First-principles data

1. SnAg₂BeS₄ [#82]: r2SCAN V/N 21.2 A^3/atom
2. SnCr₆Nb₂ [#71]: r2SCAN V/N 13.8 A^3/atom
3. NiV₆P [#143]: r2SCAN V/N 12.3 A^3/atom
4. Ti4VMo [Amm2]: PET-OMat-S (machine-learned potential) V/N 16.2 A^3/atom
5. BiBaLiCl₆ [#149]: r2SCAN V/N 30.1 A^3/atom
6. Pd₃PtP [#12]: N12 V/N 14.9 A^3/atom
7. Ni₇Mo [#38]: PBEsol V/N 10.9 A^3/atom
8. AlZn₄Cu₄ [#139]: r2SCAN V/N 12.8 A^3/atom
9. ZnNa2SiSe4 [Fmm2]: r2SCAN V/N 26.0 A^3/atom
10. VIr2 [I41/amd]: r2SCAN V/N 13.8 A^3/atom
11. SnMg₄Te₄Se [#8]: HSE06 V/N 33.9 A^3/atom
12. TaZrScO₆ [#102]: PBEsol V/N 12.1 A^3/atom
13. Zr₁₂C₆AsP₂Se₃ [#189]: HSE06 V/N 16.0 A^3/atom
14. VZrO₄F [#12]: PBEsol V/N 13.4 A^3/atom
15. In₂Pt₈Ni₃Fe₃ [#42]: MACE-MPA-0 (machine-learned potential) V/N 14.8 A^3/atom
16. In₂Ir₃V [#123]: r2SCAN V/N 15.8 A^3/atom
17. Cd4PdPtCu6 [R-3m]: PBEsol V/N 14.9 A^3/atom
18. Fe2Pd6CuAg [Cm]: EAM (force field) V/N 14.1 A^3/atom
19. NiPt₄ [#87]: PBEsol V/N 14.2 A^3/atom
20. Hg₂Ag₄SiGeS₈ [#6]: PBEsol V/N 22.1 A^3/atom
21. Hg₂Ca₃As₃P [#8]: PET-OMAD-S (machine-learned potential) V/N 22.7 A^3/atom
22. Ir₂VNb₄Zr [#115]: PBEsol V/N 16.5 A^3/atom
23. Zr₂SnSTe₄Se [#8]: PBEsol V/N 28.0 A^3/atom
24. TaIr2Cu [I4/mmm]: PBEsol V/N 14.3 A^3/atom
25. Ti3MnCo4 [Im-3m]: PET-OMat-S (machine-learned potential) V/N 12.9 A^3/atom
26. Y₈ON₃ [#21]: r2SCAN V/N 20.7 A^3/atom
27. TiInO₂ [#12]: r2SCAN V/N 14.3 A^3/atom
28. ordered MgTe₀.₅S₀.₅ [#65]: PET-MAD-S 1.6+D3(BJ) (machine-learned potential) V/N 28.5 A^3/atom
29. Nb6VPd [I4/mmm]: PBEsol V/N 16.7 A^3/atom
30. Lu₂Y₃LaN₆ [#5]: PET-MAD-S 1.6 (machine-learned potential) V/N 14.8 A^3/atom
31. Ag₂PdF₅ [#15]: SevenNet-l3i5+D3(BJ) (machine-learned potential) V/N 14.6 A^3/atom
32. Pt₃Ni₃Fe₄V₂ [#139]: SevenNet-0 (machine-learned potential) V/N 12.6 A^3/atom